Q: What does rev-vdW-DF2 give for SiCl4 on the PF3-modified Mo3Si(110) slab (silicon termination, initial PF3 surface density 3.7 per nm²) (simulation cell of 1.35 nm² in the surface plane)?
A: The q_Bader(ads) is 0.01 e, the adsorption-induced work function shift Δφ is -0.12 eV and the largest harmonic frequency of the adsorbed species is 594 cm⁻¹.

Task: estimate the rev-vdW-DF2 result for NiCp(NO) adsorbed on Ni-terminated δ-Ni2Si(100) (axes b < a < c) precovered with 7.6 H per nm² (1.05 nm² cell) (remark: the layer rearranges into a higher form than its reference, and a lower one may exist).
Answer: q_Bader(ads) -0.25 e, adsorption-induced work function shift Δφ -0.74 eV and largest harmonic frequency of the adsorbed species 3128 cm⁻¹

Task: estimate the r²SCAN+rVV10 result for adsorbed Ru(EtCp)2 on an adsorbate-free Rh(111) surface (non-dissociative adsorption, θ = 1.01 nm⁻²) (remark: partly dissociated, with a bond stretched by over 18%).
Answer: total Bader charge summed over the adsorbate atoms, net of nuclear charge 0.00 e

Task: estimate the rev-vdW-DF2 result for CoCl2 on Co/Si-terminated CoSi(100) with 13.7 preadsorbed Si atoms per nm² (simulation cell of 1.17 nm² in the surface plane) (remark: it may split as it lands).
Answer: q_Bader(ads) -1.54 e, adsorption-induced work function shift Δφ 0.19 eV and largest harmonic frequency of the adsorbed species 282 cm⁻¹

Task: estimate the r²SCAN+rVV10 result for Hf(NMe2)4 adsorbed on bare rutile GeO2(110) (coverage 0.93 per nm², intact) (remark: at best metastable, as a reacted form is lower in r2SCAN+rVV10).
Answer: total Bader charge summed over the adsorbate atoms, net of nuclear charge 0.64 e and vacuum energy level shift on adsorption -1.40 eV

Task: estimate the rev-vdW-DF2 result for SiH3SiH2SiH2 adsorbed on Si-terminated CoSi2(111) precovered with 2.7 Me-amd per nm² (1.49 nm² cell, Me-amd: N,N'-dimethylacetamidinate) (remark: the layer has a lower arrangement that the search missed).
Answer: q_Bader(ads) -0.22 e, adsorption-induced work function shift Δφ 0.63 eV and largest harmonic frequency of the adsorbed species 2131 cm⁻¹

Q: What does rev-vdW-DF2 give for Ru(Me-amd)2(CO)2 adsorbed on Ru(10-15) precovered with 5.9 O per nm² (1.69 nm² cell, Me-amd: N,N'-dimethylacetamidinate) (remark: the layer rearranges into a higher form than its reference, and a lower one may exist; the search may have missed a lower arrangement of the layer)?
A: The q_Bader(ads) is -0.47 e, the adsorption-induced work function shift Δφ is -1.53 eV and the largest harmonic frequency of the adsorbed species is 3084 cm⁻¹.

Task: estimate the r²SCAN+rVV10 result for aniline adsorbed on TiN(111), with a full layer of F in the places of the next N (non-dissociative adsorption, θ = 1.08 nm⁻²) (remark: an idealized termination).
Answer: total Bader charge summed over the adsorbate atoms, net of nuclear charge 0.06 e and ΔWF on adsorption 0.28 eV

Task: estimate the rev-vdW-DF2 result for HfCp2NCl adsorbed on Hf/N-terminated HfN(100).
Answer: q_Bader(ads) -1.21 e, ΔΦ upon adsorption (1 adsorbate per 1.54 nm²) 0.15 eV and largest harmonic frequency of the adsorbed species 3156 cm⁻¹

Task: estimate the rev-vdW-DF2 result for SiH3CH3 adsorbed on Si-terminated tetragonal WSi2(112) precovered with 16.9 F per nm² (1.24 nm² cell) (remark: the surface itself rearranges; the layer rearranges into a lower form than its reference; the layer has a lower arrangement that the search missed; may include a further rebuilding of the surface).
Answer: q_Bader(ads) 0.05 e, adsorption-induced work function shift Δφ -0.23 eV and largest harmonic frequency of the adsorbed species 3034 cm⁻¹

Task: estimate the rev-vdW-DF2 result for CHOH/Mo(110) with 2.3 EtCp nm⁻² preadsorbed (simulation cell of 1.75 nm² in the surface plane).
Answer: q_Bader(ads) -0.84 e, adsorption-induced work function shift Δφ 0.07 eV and largest harmonic frequency of the adsorbed species 3551 cm⁻¹

Task: estimate the rev-vdW-DF2 result for MoH2Cp2 adsorbed on Si-terminated tetragonal MoSi2(112) precovered with 3.0 (Cp) per nm² (1.65 nm² cell) (remark: the search may have missed a lower arrangement of the layer).
Answer: q_Bader(ads) 0.05 e, adsorption-induced work function shift Δφ -0.73 eV and largest harmonic frequency of the adsorbed species 3169 cm⁻¹